Computed values

MgZr<sub>63</sub> (space group Im-3m) was studied in r2SCAN (remark: the magnetic order is undecided), where its net spin moment equals 0.0 μB/atom.

Within r2SCAN, Pt<sub>3</sub>Sn<sub>2</sub> (space group P6<sub>3</sub>/mmc) is found to have a net spin moment of 0.0 μB/atom.

LiAg2PS4 (space group I-42m) was studied in r2SCAN, where its net spin moment equals 0.0 μB/atom.

Within r2SCANh, Sn<sub>7</sub>VO<sub>16</sub> (space group Immm) (remark: the magnetic order is undecided) is found to have a net spin moment of 0.0 μB/atom.

Within r2SCANh, Cu2SiTe2Se (space group Cmc21) is found to have a net spin moment of 0.0 μB/atom.

Within PBEsol, CeB<sub>2</sub>C<sub>2</sub> (space group P4/mbm) (remark: the magnetic order is undecided) is found to have a net spin moment of 0.1 μB/atom.

Within r2SCAN+rVV10, Ag<sub>8</sub>Hg<sub>3</sub>PdGe<sub>4</sub>Te<sub>8</sub>S<sub>8</sub> (space group C2) is found to have a net spin moment of 0.0 μB/atom.

Within r2SCAN+rVV10, K2CaBr4 (space group Pbam) is found to have a net spin moment of 0.0 μB/atom.